Relaxed structures from a DFT study of N on O's site near the interface of Al2O3 on GaN(0001)

They can include metastable forms and reference structures, such as a clean host or a free molecule. Learned potentials proposed many of the starting structures, and made any amorphous part.

A periodic cell (Al104Ga150H8N151O157, charge +4, net moment 1 μB), relaxed in HSE06:
570
Lattice="11.037 11.47 0 -11.92 11.47 0 -0.3313 -0.3754 23.6772" pbc="T T T"
N 2.977 12.364 0.007
N 5.142 14.713 0
N 0.356 21.567 0.021
N 2.543 4.008 0.085
N -3.612 5.491 0.063
N -4.496 8.556 0.137
N 6.942 8.564 0.145
N 0.804 10.119 0.128
N -3.163 13.936 0.133
N 8.3 13.931 0.116
N 2.081 15.489 0.106
N -0.965 16.277 0.145
N -4.054 16.984 0.055
N 0.346 1.691 0.194
N -0.51 4.777 0.152
N 4.741 6.276 0.162
N -7.561 9.372 0.191
N 3.869 9.369 0.17
N -5.364 11.646 0.231
N 6.088 11.647 0.234
N -0.104 13.172 0.22
N 4.304 17.754 0.18
N 1.677 7.066 0.266
N -1.413 7.829 0.278
N -2.304 10.886 0.296
N 9.153 10.895 0.278
N 1.243 18.547 0.258
N -1.881 19.321 0.289
Ga -8.928 10.636 0.733
Ga -6.744 12.958 0.681
Ga 4.718 12.959 0.696
Ga -9.75 13.663 0.704
Ga 1.715 13.682 0.729
Ga -4.55 15.222 0.691
Ga 6.911 15.198 0.697
Ga -0.998 2.994 0.785
Ga 1.243 5.241 0.821
Ga -1.889 6.005 0.814
Ga -4.927 6.762 0.777
Ga 3.478 7.575 0.827
Ga -5.795 9.832 0.823
Ga 5.647 9.831 0.812
Ga 2.561 10.644 0.799
Ga -1.438 14.502 0.792
Ga -7.593 15.95 0.76
Ga 3.868 15.956 0.765
Ga 0.781 16.735 0.818
Ga -2.343 17.496 0.815
Ga -5.37 18.229 0.772
Ga 3.035 19.058 0.83
Ga -0.102 19.84 0.826
Ga -0.951 22.809 0.791
Ga 0.347 8.359 0.866
Ga -2.78 9.078 0.888
Ga 8.672 9.091 0.878
Ga -0.516 11.367 0.854
Ga -3.609 12.206 0.856
Ga 7.855 12.199 0.851
N 2.121 2.205 2.673
N -0.971 2.974 2.73
N 4.314 4.495 2.719
N -4.942 6.794 2.734
N 6.527 6.792 2.732
N -8.931 10.63 2.699
N 2.546 10.629 2.746
N -6.726 12.918 2.668
N 4.744 12.919 2.674
N 1.672 13.683 2.69
N -1.416 14.456 2.739
N -4.52 15.207 2.685
N 6.958 15.204 2.684
N 3.868 15.971 2.722
N -0.962 22.849 2.733
N 1.238 5.266 2.758
N -1.858 6.022 2.76
N 3.437 7.566 2.764
N 0.358 8.334 2.795
N -2.745 9.09 2.814
N 8.717 9.097 2.799
N -5.82 9.859 2.759
N 5.64 9.857 2.752
N -0.523 11.386 2.781
N -3.626 12.167 2.782
N 7.846 12.166 2.775
N 0.786 16.747 2.754
N -2.309 17.498 2.76
N 2.998 19.043 2.764
N -0.088 19.81 2.762
Ga -8.48 12.408 3.341
Ga -6.274 14.691 3.339
Ga 5.198 14.694 3.333
Ga 0.363 1.696 3.356
Ga 2.561 3.974 3.364
Ga -0.528 4.749 3.386
Ga -3.634 5.506 3.359
Ga 4.767 6.275 3.365
Ga 1.68 7.044 3.41
Ga -1.415 7.805 3.407
Ga -4.519 8.574 3.405
Ga 6.955 8.573 3.397
Ga -7.603 9.367 3.366
Ga 3.876 9.355 3.382
Ga 0.798 10.117 3.424
Ga -2.303 10.89 3.407
Ga 9.183 10.886 3.384
Ga -5.407 11.659 3.367
Ga 6.066 11.654 3.359
Ga 2.993 12.421 3.353
Ga -0.087 13.188 3.375
Ga -3.191 13.962 3.377
Ga 8.289 13.955 3.368
Ga 2.106 15.463 3.364
Ga -0.979 16.237 3.394
Ga -4.078 16.979 3.363
Ga 4.323 17.754 3.36
Ga 1.229 18.528 3.394
Ga -1.862 19.286 3.385
Ga 0.36 21.588 3.392
N 0.357 1.694 5.318
N -2.733 2.473 5.324
N 2.551 3.98 5.324
N -0.525 4.75 5.342
N -3.621 5.523 5.315
N 4.761 6.286 5.323
N 6.968 8.587 5.342
N -7.603 9.358 5.321
N 3.87 9.351 5.332
N 9.191 10.88 5.331
N -5.4 11.649 5.32
N 6.077 11.649 5.309
N -8.488 12.403 5.304
N 2.984 12.416 5.305
N -0.094 13.177 5.328
N -3.182 13.942 5.335
N -6.275 14.695 5.305
N 5.202 14.698 5.291
N 2.097 15.464 5.32
N -0.979 16.229 5.346
N -4.071 16.989 5.317
N 4.325 17.764 5.316
N 1.223 18.518 5.341
N -1.856 19.283 5.337
N 0.351 21.576 5.337
N 1.67 7.038 5.367
N -1.406 7.807 5.369
N -4.509 8.59 5.354
N 0.786 10.105 5.377
N -2.297 10.886 5.356
Ga 4.32 4.497 5.939
Ga -4.944 6.797 5.944
Ga 6.534 6.796 5.948
Ga -8.048 7.571 5.939
Ga 5.642 9.866 5.949
Ga 7.853 12.146 5.932
Ga -6.728 12.916 5.946
Ga 4.75 12.919 5.932
Ga 6.965 15.209 5.929
Ga 3.871 15.972 5.914
Ga -0.082 -0.089 5.972
Ga 2.116 2.197 5.969
Ga -0.961 2.962 5.964
Ga 1.237 5.244 5.983
Ga -1.858 6.011 5.958
Ga 3.444 7.563 5.958
Ga 0.359 8.315 5.998
Ga -2.735 9.098 5.959
Ga 8.748 9.093 5.961
Ga -5.845 9.873 5.961
Ga -8.928 10.624 5.965
Ga 2.562 10.639 5.957
Ga -0.534 11.405 5.976
Ga -3.64 12.158 5.962
Ga 1.666 13.685 5.965
Ga -1.417 14.448 5.975
Ga -4.513 15.214 5.954
Ga 0.781 16.739 5.984
Ga -2.311 17.503 5.963
Ga -0.097 19.795 5.978
N 2.114 2.193 7.937
N -0.95 2.962 7.933
N -4.069 3.745 7.883
N 4.313 4.507 7.894
N -1.852 6.004 7.929
N -4.927 6.811 7.904
N 6.542 6.814 7.897
N -8.056 7.567 7.891
N 3.436 7.569 7.92
N -2.713 9.098 7.922
N -5.845 9.876 7.924
N 5.633 9.873 7.897
N -8.936 10.611 7.92
N 2.557 10.647 7.907
N -11.99 11.368 7.93
N -0.524 11.405 7.94
N -3.641 12.14 7.925
N 7.857 12.136 7.882
N -6.736 12.913 7.899
N 4.736 12.917 7.88
N 1.658 13.683 7.925
N -1.413 14.439 7.939
N -4.509 15.213 7.911
N 3.865 15.976 7.86
N -2.318 17.501 7.918
N -0.096 19.785 7.934
N -3.156 20.563 7.916
N 1.234 5.231 7.967
N 0.37 8.303 8.007
N 0.769 16.735 7.96
Ga -2.743 2.449 8.478
Ga -3.628 5.515 8.527
Ga -6.722 6.292 8.454
Ga 4.786 6.294 8.498
Ga -1.437 7.784 8.511
Ga -4.5 8.618 8.501
Ga 6.983 8.614 8.503
Ga -7.617 9.34 8.542
Ga 3.87 9.369 8.529
Ga 0.813 10.144 8.521
Ga -2.291 10.897 8.546
Ga 9.196 10.881 8.547
Ga 6.079 11.666 8.509
Ga -3.187 13.927 8.533
Ga -6.282 14.694 8.502
Ga 5.188 14.699 8.466
Ga 2.119 15.459 8.534
Ga 0.357 1.661 8.58
Ga 2.583 3.958 8.577
Ga -0.539 4.738 8.591
Ga 1.721 6.989 8.562
Ga -10.684 10.08 8.595
Ga -5.417 11.668 8.574
Ga -8.485 12.38 8.56
Ga 2.983 12.426 8.566
Ga -0.089 13.186 8.599
Ga -1.023 16.234 8.575
Ga -4.077 17.003 8.556
Ga 1.228 18.53 8.564
Ga -1.854 19.266 8.576
N -2.752 2.46 10.404
N -6.702 6.297 10.376
N 4.786 6.318 10.429
N 6.992 8.669 10.439
N -6.284 14.699 10.44
N 5.183 14.709 10.396
N -3.633 5.524 10.528
N -1.41 7.76 10.536
N -4.454 8.655 10.457
N -7.616 9.316 10.495
N 3.84 9.39 10.479
N 0.818 10.1 10.51
N -2.256 10.897 10.509
N 9.216 10.902 10.504
N 6.06 11.708 10.452
N -8.502 12.351 10.517
N 2.945 12.434 10.532
N -3.186 13.913 10.476
N 2.142 15.463 10.505
N -4.114 17.005 10.527
N -1.851 19.239 10.538
N 0.346 1.637 10.564
N 2.617 3.937 10.562
N -0.567 4.739 10.611
N 1.71 6.952 10.632
N -10.666 10.025 10.568
N -5.454 11.699 10.553
N -0.09 13.175 10.602
N -1.06 16.233 10.557
N 1.239 18.505 10.552
Ga 0.394 8.29 10.773
Ga -4.097 3.695 10.984
Ga -4.983 6.842 10.973
Ga -2.681 9.138 11.049
Ga 5.643 9.927 11.032
Ga -4.525 15.189 11.034
Ga 3.928 16.011 11.025
Ga 0.764 16.704 11.002
Ga -1.023 2.894 11.061
Ga 6.522 6.884 11.087
Ga -8.007 7.524 11.104
Ga 3.513 7.598 11.093
Ga 8.777 9.126 11.072
Ga -5.852 9.883 11.066
Ga 7.84 12.154 11.106
Ga 4.728 12.962 11.104
Ga -1.471 14.432 11.14
Ga -7.515 16.015 11.072
Ga 1.243 5.111 11.234
Ga -1.908 6.002 11.201
Ga -8.918 10.574 11.194
Ga 2.558 10.66 11.19
Ga -11.984 11.286 11.242
Ga -0.505 11.375 11.165
Ga -3.654 12.15 11.178
Ga -6.808 12.992 11.172
Ga -9.798 13.607 11.156
Ga 1.676 13.727 11.237
Ga -0.106 19.724 11.245
Ga -2.397 17.514 11.271
H -3.579 12.015 12.715
H 7.859 12.233 12.659
O -4.951 7.273 12.761
O 6.593 7.461 12.844
O 6.851 14.786 12.814
O 0.639 16.563 12.845
O -7.668 7.258 12.908
O 3.933 7.587 12.882
O -6.133 9.791 12.89
O 5.361 10.092 12.851
O 4.493 13.18 12.936
O -4.606 14.791 12.851
O 4.313 16.084 12.866
O -6.988 16.282 12.902
O -2.818 20.507 12.906
O -1.195 2.691 12.955
O 1.187 4.444 12.987
O -2.311 8.957 12.997
O -0.245 11 13.008
O -10.07 13.334 13.027
O -7.285 13.556 12.964
O -8.825 10.767 13.092
O 2.532 10.932 13.086
O 1.357 13.997 13.109
O -1.585 14.521 13.077
O -2.905 17.666 13.129
O -0.663 22.268 13.057
N 0.22 8.112 13.221
O -0.193 19.425 13.193
O -2.318 6.299 13.282
Al -3.456 7.679 13.506
Al 5.195 14.668 13.622
Al -2.82 2.671 13.738
O 0.565 7.159 13.718
Al -3.756 19.229 13.663
Al 0.418 2.8 13.799
Al 4.285 6.151 13.833
Al -6.305 8.145 13.765
Al 5.323 8.517 13.818
Al 4.194 11.038 13.845
Al -6.245 14.821 13.759
Al -0.045 15.168 13.792
Al -3.24 14.402 13.936
Al 0.385 17.923 13.943
Al -0.995 9.774 13.99
Al -7.255 10.678 13.963
Al 3.498 17.244 14.022
Al -1.326 20.79 14.036
Al -10.292 11.325 14.156
Al 1.165 11.395 14.28
Al -8.751 13.742 14.26
Al 1.367 4.909 14.707
O 2.827 5.876 14.737
Al 2.235 14.078 14.675
O -0.437 4.507 14.845
Al -2.169 5.4 14.81
O -4.427 8.5 14.809
O 8.069 12.728 14.795
O -3.29 12.797 14.758
O -0.776 16.795 14.811
O 1.911 17.7 14.84
O 0.207 1.214 14.886
O 6.992 8.72 14.851
O 4.196 9.519 14.921
O -6.438 11.903 14.946
Al -2.617 17.273 14.907
O -6.371 6.695 15.005
O -7.175 9.255 15.01
O -7.623 14.945 15.031
O 3.442 15.384 15.007
O -2.76 3.802 15.075
O 5.133 7.02 15.067
O 0.602 9.781 15.126
O 4.987 11.942 15.108
O -2.296 19.148 15.107
O 1.663 3.161 15.219
O 9.453 10.298 15.204
O -8.943 12.225 15.245
O -0.131 12.307 15.214
O 2.477 12.397 15.247
O -5.148 14.441 15.198
O -2.908 15.533 15.208
O -10.793 9.94 15.266
O -2.107 10.283 15.261
O 5.943 14.433 15.254
Al 9.614 12.015 15.355
O 0.716 14.719 15.417
Al -1.87 12.043 15.479
Al -4.948 12.632 15.564
O -4.422 17.441 15.641
O -3.921 5.865 15.687
Al 6.474 12.627 15.66
Al -3.605 9.623 15.939
Al 7.982 9.691 15.966
Al -5.01 7.206 16.08
Al 6.536 7.404 16.135
Al -4.122 4.166 16.267
O 1.049 5.835 16.35
O -1.506 6.202 16.292
Al -4.43 15.728 16.314
Al 2.661 6.431 16.422
O -4.259 11.085 16.545
Al -7.488 12.288 16.501
Al 3.981 12.343 16.545
Al 0.692 1.938 16.605
Al -0.347 4.892 16.601
Al 4.008 9.185 16.601
O 7.217 11.106 16.605
Al -0.685 16.493 16.614
Al 1.868 17.972 16.585
O 2.457 8.187 16.703
Al -7.446 9.09 16.709
Al 0.09 13.477 16.69
Al 3.889 15.529 16.74
O -9.006 8.254 16.822
Al 0.923 9.185 16.78
Al -7.522 15.355 16.753
O -1.094 1.266 16.891
Al 0.523 20.777 16.889
O -3.509 8.235 17.013
O -1.648 12.871 16.966
O -2.246 17.333 16.968
O 0.239 17.85 17.048
Al -2.281 19.117 17.019
O 7.966 8.302 17.083
O -5.807 12.886 17.154
O 3.343 13.922 17.239
Al -1.993 7.494 17.325
O -6.16 7.959 17.318
O 5.255 8.097 17.345
O 5.651 12.909 17.279
O -0.751 8.77 17.361
O -7.492 10.72 17.435
O -8.1 13.803 17.364
O -5.959 15.964 17.378
O 5.494 15.976 17.43
O -1.139 20.422 17.427
O -0.027 3.413 17.46
O 3.371 5.205 17.458
O 3.855 10.755 17.456
O 2.806 16.765 17.471
O -0.598 15.003 17.556
O -2.751 3.928 17.674
O -3.431 15.33 17.806
Al -1.799 2.422 17.982
Al -4.796 11.86 18.073
Al 6.701 11.864 18.127
O -10.465 12.77 18.058
O 1.071 12.914 18.096
Al -2.373 13.996 18.09
O 1.395 9.873 18.413
O -9.902 9.906 18.501
O 8.049 12.741 18.742
Al -2.868 16.89 18.712
O -3.46 12.677 18.785
O -1.918 6.782 18.91
Al 2.807 13.837 18.941
Al -2.465 5.06 19.038
Al -1.042 9.519 19.005
O -2.215 18.767 19.002
Al -6.389 7.654 19.069
Al 5.01 7.716 19.071
Al -8.443 13.818 19.099
Al -1.675 20.766 19.139
O -5.538 10.763 19.228
Al -10.409 11.461 19.238
Al 1.126 11.525 19.209
Al -5.99 16.16 19.201
O 2.191 3.63 19.333
O 1.637 6.598 19.327
O -2.718 10.061 19.269
O 8.636 10.162 19.313
O 5.858 10.812 19.261
O -0.609 11.174 19.303
O 1.644 15.184 19.331
Al 5.376 16.067 19.272
Al 0.401 3.348 19.404
O -0.669 4.829 19.371
Al 2.954 5.303 19.35
O 4.66 6.038 19.45
O -7.716 8.803 19.355
O 3.626 8.819 19.387
Al -7.373 10.638 19.354
Al 4.046 10.662 19.363
Al -0.175 15.004 19.438
Al 2.466 16.815 19.41
O -1.089 22.469 19.382
O -0.889 2.159 19.512
O -6.826 6.004 19.476
O -1.238 16.484 19.464
O 1.245 18.144 19.494
Al 1.822 8.42 19.601
O -8.487 12.082 19.602
O 2.911 12.099 19.566
O -1.401 13.729 19.579
Al 1.507 19.941 19.645
Al 9.391 11.958 19.672
Al -2.077 12.053 19.712
O 4.295 14.726 19.693
O -7.015 14.775 19.706
O -4.373 16.731 19.727
O -4.016 5.008 19.824
Al -0.214 6.546 19.776
Al -4.297 9.669 19.831
Al -0.625 18.172 19.814
O -4.94 8.082 19.9
O 6.438 8.134 19.936
O -0.03 8.345 19.856
Al 7.083 9.71 19.869
O -0.312 19.998 20.083
O -10.316 11.221 21.141
O 1.117 11.229 21.164
O 0.57 3.585 21.32
O 3.031 5.15 21.279
O -7.473 10.612 21.304
O 3.896 10.616 21.304
O 0.085 15.142 21.331
O 2.585 16.612 21.321
O 1.903 8.668 21.42
O -2.592 12.088 21.43
O 8.84 12.101 21.399
O -5.163 13.558 21.376
O 6.28 13.61 21.359
O -0.717 6.249 21.501
O -9.415 8.688 21.455
O -8.475 13.773 21.514
O -2.478 3.854 21.567
O -4.137 9.714 21.595
O 7.225 9.774 21.631
O 2.934 13.758 21.587
Al -6.626 14.44 21.614
Al 4.767 14.414 21.618
O -2.96 15.354 21.608
O 5.316 16.232 21.592
O -6.105 16.272 21.565
O -1.149 17.821 21.559
O -3.432 6.885 21.708
O -6.627 7.657 21.724
O 4.769 7.67 21.727
Al -8.722 11.928 21.672
Al 2.7 11.949 21.733
Al -4.314 16.633 21.684
O -3.922 18.426 21.73
O -1.911 20.748 21.712
Al 0.041 21.082 21.748
Al -3.912 5.086 21.757
O -1.344 9.271 21.756
Al 2.267 3.645 21.884
Al -4.815 8.055 21.875
Al 6.595 8.092 21.89
Al 0.485 9.703 21.926
Al -3.557 13.625 21.933
Al 7.896 13.597 21.909
Al 1.777 15.131 21.905
Al -1.323 16.032 21.948
Al -0.832 4.466 21.971
Al 4.467 5.912 21.973
Al -7.798 9.012 22.022
Al 3.571 8.997 21.989
Al 4.015 17.386 21.998
Al -1.815 7.507 22.13
Al 8.751 10.483 22.141
Al -2.308 19.02 22.142
Al -2.658 10.466 22.16
H -0.004 1.298 22.853
H 1.338 6.715 22.925
H 5.796 11.246 22.893
H -5.662 11.254 22.889
H -0.463 12.772 22.879
H 0.909 18.192 22.917
N -8.807 11.993 23.642
N -6.645 14.346 23.665
